{"formula": "YScRuO6", "sg": "P-31c", "xc": "r2SCAN", "average on-site plus induced spin moment μ_s per Ru [Bohr magnetons]": 1.98}
{"formula": "BiFeSbO6", "sg": "P-3", "xc": "r²SCAN+U", "average on-site plus induced spin moment μ_s per Fe [Bohr magnetons]": 5}
{"formula": "CaBiRuO6", "sg": "P-31c", "xc": "r2SCAN", "average on-site plus induced spin moment μ_s per Ru [Bohr magnetons]": 2.74}
{"formula": "RbMnNpO6", "sg": "P312", "xc": "r²SCAN+U", "average on-site plus induced spin moment μ_s per Mn [Bohr magnetons]": 3}